We ran RPBE//rev-vdW-DF2 on the surface reaction Si2H6(ads) → 2 SiH3(ads) on Si-terminated NbSi2(10-12) with 7.8 CH3O per nm² coadsorbed (1.53 nm² cell) (remark: the surface itself rearranges; the layer rearranges into a higher form than its reference, and a lower one may exist; the barrier may be too low, as DFT didn't follow the whole path) and found that its reverse Ea relative to isolated adsorbed products is 2.33 eV.
When the (La(Zr)–Ta(Hf)) defect complex in ordered Hf0.5Zr0.5O2 (Pc) (polar orthorhombic phase, Hf and Zr in alternate (001) planes, charge -1, spin 1/2, about C1 symmetry, nucleus: O with 1 Ta at 2.07 Å, 2 Zr at 2.13 to 2.25 Å and 1 Hf at 2.29 Å, 2.07 Å from the atom with the most spin) is calculated with r²SCAN on HSE06 geometries, the ¹⁷O nuclear quadrupole coupling e²Qq/h is -1.70 MHz and the site spin magnetisation (Voronoi-cell integration) is 0.027 electrons.
We ran r²SCAN ΔSCF on an In atom (with a share of the trapped electrons; neighbours O at 2.18, 2.18, 2.19 and 2.37 Å; nearest metal Ga at 2.68 Å; 1.85 Å from the defect) at an O vacancy holding one H (charge -1; as H on metal; the missing O was bonded to 1 In, 2 Ga and 1 Zn; nearest metals Ga at 1.8 Å, In at 1.9 Å, Ga at 2.3 Å, Zn at 2.3 Å and Ga at 3.5 Å) in amorphous In-Ga-Zn oxide (In:Ga:Zn = 3:2:1) (remark: not checked against measurements; a learned potential made the glass; metals trap two of the electrons, and in HSE06 such forms are almost never as stable as charge +1; without the cell's charged background, about 0.2 eV higher per unit of positive charge) and found that its In 3d chemical shift in binding energy, referenced to the average of all In sites in the defect-free film is -0.14 eV.
When Cl2 on the bare In0.5Ga0.5As(110) surface (coverage 0.69 per nm², reacted: split into Cl (on In) and Cl (on As), 1 Cl-Cl bond opened) is calculated with HSE06-D3//r²SCAN+rVV10 (remark: the same calculation in r2SCAN+rVV10 missed its lab check; the alloy is an ordered stand-in; other products may be lower), the energy of reactive adsorption from the gas phase, negative for exothermic adsorption is -3.39 eV.
We ran TASK on N on O's site with added H near the interface of amorphous Al2O3 on amorphous InGaZnO4 (6.6 Å into the amorphous InGaZnO4 from interface 2) (remark: one site in one model; a metastable level in HSE06; the glass itself may hold the carrier; the passivant doesn't stay bonded at the defect; includes a wider rearrangement of the stack; an unsure charge correction; the same calculation in HSE06 missed its lab check) and found that its ε(+5/+4) − E_VBM, a-InGaZnO4 is 0.43 eV and its ε(+4/+3) − E_VBM, a-InGaZnO4 is 1.92 eV.
When SiMe3(NMe2) adsorbed on fluorinated hexagonal La2O3(0001), with 15.0 F per nm² (coverage 0.83 per nm², intact) is calculated with r²SCAN+rVV10 (remark: one of several forms of this termination; the surface is metastable, as it has a lower form), the adsorbate net charge from Bader analysis is 0.10 e and the vacuum energy level shift on adsorption is -0.80 eV.
We ran HSE06 on r²SCAN+rVV10 geometries on Pca2₁ ZrO2 with 3.12% Zn on cation sites, compensated by vacancies on 1.56% of O sites ((001) film at +2% biaxial strain, one quasi-random Zr31ZnO63 cell, lowest unconstrained path found for polarization reversal in 32 formula units) and found that its computed energy band gap (at the transition state) is 5.21 eV.
When the aqueous cleavage of the Ge-F bond of Ge(OH)3-F by HF with H3O⁺ (3 further explicit waters, etchant at 1 mol/L, its parts already together, associative path) is calculated with ωB97M-V/SMD//B3LYP-D4 (remark: this method missed its lab check), the ΔG‡ component at 25 °C from the electronic energy in vacuum is 39.8 kJ/mol, the continuum solvation correction ΔΔG_solv to the free-energy barrier at 25 °C is 2.1 kJ/mol, the zero-point energy contribution to the Gibbs free energy of activation at 25 °C is -8.0 kJ/mol, the thermal contribution to the activation enthalpy (excluding zero-point energy) at 25 °C is -1.7 kJ/mol and the −TΔ‡S (25 °C) is 3.6 kJ/mol.
When the WSi2(112) surface reaction Si3H8* → SiH3SiH2SiH2* + H* (tetragonal structure, Si-terminated slab, 9.6 at./nm² of preadsorbed Si) (1.24 nm² cell) is calculated with RPBE//rev-vdW-DF2 (remark: not checked against measurements; the surface itself rearranges), the reaction energy at infinite separation of the adsorbed species is -0.90 eV.
We ran r2SCAN meta-GGA on an O atom (bonded to 1 Ga and 2 Zn; 3.77 Å from the defect) at interstitial H (charge -1; as H on metal; nearest metals Zn at 1.6 Å, Zn at 2.0 Å, Zn at 3.2 Å, Ga at 3.2 Å and Zn at 3.5 Å) in amorphous GaZnO_x (Ga/Zn = 1/1) (remark: such values missed their lab check; a learned potential made the glass; usually not the lowest form at this charge) and found that its oxygen-17 quadrupolar coupling C_Q is 4.26 MHz and its quadrupolar asymmetry parameter ηQ is 0.65.
We ran r2SCAN meta-GGA on an O atom (bonded to 2 In and 2 Zn; 3.89 Å from the defect) at an O vacancy holding two H (charge +2; as one H on metal and a hydroxyl; the missing O was bonded to 4 Zn; nearest metals Zn at 1.9 Å, Zn at 1.9 Å, Zn at 2.1 Å, Zn at 3.2 Å and Zn at 3.4 Å) in amorphous InZnO_x (In/Zn = 1/3) (remark: such values missed their lab check; a learned potential made the glass) and found that its oxygen-17 quadrupolar coupling C_Q is 4.22 MHz and its quadrupolar asymmetry parameter ηQ is 0.23.
When the reaction CH3CH(CH3)OH* → CH3CH(CH3)O* + H* on Ru(0001) precovered with 2.9 CH2CHCH2 per nm² (1.02 nm² cell) is calculated with harmonic transition-state theory on r²SCAN+rVV10//rev-vdW-DF2 (remark: the same calculation in rev-vdW-DF2 missed its lab check on clean surfaces' barriers; any barrier to entering the layer is left out; may be too fast, as any rise to the separated fragments isn't counted), the common logarithm of the reaction probability per surface collision from the gas phase at 300 °C, layer blocking not included is -0.1.
We ran HISS on interstitial C near the a-Al2O3/a-InGaZn4O7 interface (0.1 Å into the amorphous Al2O3 from interface 2, bonded to 2 O + 1 Zn at charge +3, bonded to 1 Ga + 1 O + 1 Zn at charge 0) (remark: one site in one model; one charge is only metastable; includes a wider rearrangement of the stack; the same calculation in HSE06 missed its lab check) and found that its ε(+1/0) − E_VBM, a-InGaZn4O7 is 3.45 eV.
When an As dangling bond backed by one each of As, Ga and In, with an Br atom added, near the interface of Al2O3 on As-terminated In0.5Ga0.5As(001) (0.9 Å into the In0.5Ga0.5As from interface 1, the upper As-terminated (001) face of In0.5Ga0.5As against Al2O3) is calculated with HSE06 hybrid DFT (remark: one site in one model; the carrier is trapped on other atoms nearby; the site was built around H, so may be tight; a lower structure may be missing; the passivant also bonds to other atoms; not checked against measurements), the dissociation energy for release of a free Br atom, defect charge q = 0 in both initial and final states is 2.02 eV and the E_bind(Br) (relative to the isolated atom, εF at the VBM of In0.5Ga0.5As, positive if exothermic) is 2.02 eV.
When the band of the antisymmetric N-C stretch of CH3 bonded to N (mixed with the rock of CH3 bonded to N; one mode per cell) at the reacting site before the step NMe2* + H* → HNMe2 (earlier: HNMe2 dissociates at a bond to H) on Mo(110) (clean) (1.1 nm² cell) is calculated with DFT (PBEsol) (remark: such values missed their lab check in r2SCAN+rVV10), the harmonic frequency ω is 1102 1/cm.
We ran r²SCAN+rVV10 on the reaction O-H* + SiH3Cl → O-SiH3* + HCl (first ligand exchange) on SiO2 (amorphous, OH coverage 4.1 nm⁻²) (1.45 nm² cell) (remark: not checked against measurements; one patch of a glass that a learned potential made) and found that its reactant adsorption energy (negative if bound) is -0.56 eV, its overall reaction energy ΔE (isolated reactants → isolated products) is -0.12 eV, its energy of the separated products relative to the separated reactants for the best site identified is -0.20 eV, its ΔE_rxn from separated reactants to products still adsorbed on the surface is -0.56 eV and its energy change on desorption of the product molecule (adsorbed → gas) is 0.44 eV.
When the (Li(Ga)–Si(Ga)) defect complex in β-Ga2O3 (charge 0, spin 1/2, on the Ga site with 4 O at a mean 1.84 Å and the Ga site with 4 O at a mean 1.84 Å, about C1 symmetry, nucleus: Si with 4 O at 1.60 to 1.67 Å, part of the defect, 4.64 Å from the atom with the most spin) is calculated with HSE06 hybrid DFT (remark: the isotropic part lacks core polarization), the weakest principal silicon-29 hyperfine coupling is -0.18 MHz, the ²⁹Si A-tensor principal component of second-largest magnitude is 0.20 MHz and the ²⁹Si principal hyperfine coupling constant of largest magnitude is 0.23 MHz.
When Na on Be's site in wurtzite BeO (P63mc) is calculated with r2SCAN meta-GGA, the number of unpaired electrons (q = 0) is 1 and the number of unpaired electrons (q = -1) is 0.0.
When an ordered monolayer of the phosphonic acid C10H6F17O3P (R-PO(OH)2 → RPO3H* + ½ H2, R = 1H,1H,2H,2H-perfluorodecyl) on unfunctionalized RuAl(110) (2.28 molecules per nm², 2 per cell) is calculated with BEEF-vdW on rev-vdW-DF2 geometries (remark: this kind of calculation missed its lab check; r2SCAN+rVV10's magnetism here may be an artefact; such changes were mostly too negative), the WF shift vs. uncoated substrate is -1.28 eV.
We ran transition-state theory with Eckart tunneling on ωB97M-V//ωB97X-D3(BJ) on the homogeneous gas-phase protolytic reaction between Zr(NH2)Cl3 and NH3 producing Zr(NH2)2Cl2 and HCl (remark: this method missed its lab check on rates; a lower saddle may exist) and found that its log10 rate constant (cm3 molecule-1 s-1, 100 °C, high-P limit) is -25.1, its log10 rate constant (cm3 molecule-1 s-1, 200 °C, high-P limit) is -22.7, its log10 rate constant (cm3 molecule-1 s-1, 300 °C, high-P limit) is -21.0 and its log10 rate constant (cm3 molecule-1 s-1, 400 °C, high-P limit) is -19.9.
When the (Al(Hf)–Ta(Hf)) defect complex in monoclinic HfO2 (P21/c) (charge +1, spin 1/2, about C1 symmetry, nucleus: Hf with 7 O at 2.03 to 2.28 Å, 2.28 Å from the atom with the most spin) is calculated with r²SCAN on HSE06 geometries (remark: a lower, rearranged state exists; the isotropic part lacks core polarization), the isotropic component of the ¹⁷⁷Hf hyperfine tensor is -14.7 MHz and the axial part (A∥ − A_iso)/2 of the ¹⁷⁷Hf hyperfine tensor is -0.72 MHz.
When the (Ga(Mg)–H(i)) defect complex in rocksalt MgO (charge -2, C3v symmetry, local vibrational mode: the 2nd highest of 2, 2-fold degenerate) is calculated with r2SCAN meta-GGA, the change in harmonic wavenumber upon deuteration at the defect's H site is -460.5 1/cm and the harmonic isotopic frequency ratio ω_H/ωD (D substituted for the H atom of the defect) is 1.391.
When a Si dangling bond back-bonded to three C atoms near the SiO2/4H-SiC(11-20) interface (0.8 Å into the 4H-SiC from interface 1, total charge 0, reaction: Si-H + H′2 → Si-H′ + HH′) is calculated with r2SCAN meta-GGA (remark: one path at one site in one model; an end point may not be fully relaxed; the path dips below its end; the products have a lower arrangement; only H's modes are counted; the same calculation in HSE06 missed its lab check), the forward-barrier shift from zero-point motion with hydrogen is 0.026 eV, the forward-barrier shift from zero-point motion with deuterium is 0.019 eV, the ZPE(transition state) − ZPE(final state) for hydrogen is 0.008 eV, the ΔE_ZPE,rev (D) is 0.006 eV, the zero-point energy of the products minus that of the reactants, with hydrogen is 0.018 eV and the reaction ZPE change, products minus reactants, with D is 0.013 eV.
We ran rev-vdW-DF2 on adsorbed CHOH on Rh(111) (cyclopentadienyl precoverage 1.3 nm⁻²) (1.57 nm² cell) (remark: this method missed its lab check on clean surfaces; the clean surface's cell may differ in width) and found that its adsorption energy difference from the bare surface (positive if weaker) is 0.00 eV.
When the polar Pca2₁ phase of Hf0.75Zr0.25O2 with 3.12 cat.% Si (stress-free, one quasi-random Hf23Zr8SiO64 cell) is calculated with r²SCAN+rVV10, the average effective coordination number of Si is 5.3, the mean bond length of silicon atoms is 1.815 angstrom, the average effective coordination number of Hf is 6.6, the mean bond length of hafnium atoms is 2.124 angstrom, the average effective coordination number of Zr is 6.7 and the mean bond length of zirconium atoms is 2.142 angstrom.
We ran LAK on r²SCAN geometries on an O atom (neighbours Ga at 1.95 Å (which has 3 O), Zn at 1.97 Å (4 O), Zn at 1.99 Å (4 O), Zn at 2.03 Å (3 O); 2.3 Å from the defect) at an O vacancy with one H 2.1 Å away (charge 0; as H on metal; the missing O was bonded to 1 Ga and 3 Zn; the metals nearest to the vacant site are Ga at 1.7 Å, Zn at 2.1 Å, Zn at 2.4 Å, Zn at 2.4 Å and Zn at 3.3 Å) in amorphous Ga-Zn oxide (Ga:Zn = 1:2) (remark: a learned potential made the glass; it may ionize in a larger cell; this form is never the stable one in HSE06) and found that its local s spin magnetization inside the PAW sphere is 0.010 electrons and its on-site p spin magnetisation within the PAW radius is 0.050 electrons.
We ran PBEsol with a finer k-mesh on r²SCAN+rVV10 geometries on a short-circuited NiAl(001)/Zn0.67Mg0.33O(0001)/NiAl(001) capacitor with a wurtzite film and Ni-terminated electrodes (8 cation planes thick, ordered alloy with zigzag chains of the rarer cation, CsCl-type NiAl strained to fit the film, abrupt single-domain model) (remark: the same calculation in HSE06 missed its lab check; a band edge is near the Fermi level in r2SCAN+rVV10, so carriers may spill into the film) and found that its Φn (P pointing away from the interface) is -0.22 eV, its electron SBH at the interface on the head side of the polarization vector is 0.18 eV, its hole SBH at the interface on the tail side of the polarization vector is 1.84 eV and its depth of the valence-band maximum below the electrode Fermi level (P toward the interface) is 1.43 eV.
We ran RPBE on Fe at the Σ5 symmetric tilt grain boundary on the (310) plane with [001] tilt axis in fcc Cu (one solute atom per 0.81 nm²) (remark: only its sign in r2SCAN was checked against measurements) and found that its Rice-Wang change in work of separation per solute atom, solute at its most stable site on either fracture surface (negative if embrittling) is 0.01 eV.
When the (Mg(Al)–N(O)) defect complex in rhombohedral perovskite LaAlO3 (charge +2, C1 symmetry, local vibrational mode: the highest of 2 found about its light atoms) is calculated with r2SCAN meta-GGA (remark: its lab check passed, but had no case like this), the harmonic ¹⁴N → ¹⁵N isotope shift for the defect N atom is -9.9 1/cm.
We ran r²SCAN ΔSCF on r²SCAN+rVV10 geometries on a Cl atom (bonded to Hf; accepting 2 H bonds from N; one of 4 alike) of intact adsorbed HfCl4 on NH-terminated TiN(111) (1 ML of NH on the sites of the next N layer) (coverage 1.08 per nm²) (remark: its lab check passed, but had no case like this; an idealized termination) and found that its Cl 2p3/2 core-level binding energy relative to EF (calibrated against one experimental peak) is 198.06 eV.
When the ligand transfer Cl* + Sn(acac)2 → acac* + SnCl(acac), which hands acac to a top Zn atom (originally bonded to 4 Cl) on δ-ZnCl2 cut to expose its (100) plane (1.82 nm² cell) is calculated with ωB97M-V//r²SCAN+rVV10 (remark: not checked against measurements; the product has a lower form), the overall reaction energy, separated reactants to separated products is 0.32 eV.
We ran PBEsol on rescaled r²SCAN geometries on an unsupported Ø 0.62 nm nanowire with [100] axial orientation, made of HfN (Fm-3m) (12 atoms per repeat, as Hf6N6) (remark: this method missed its lab check on elements' work functions) and found that its work function is 2.85 eV.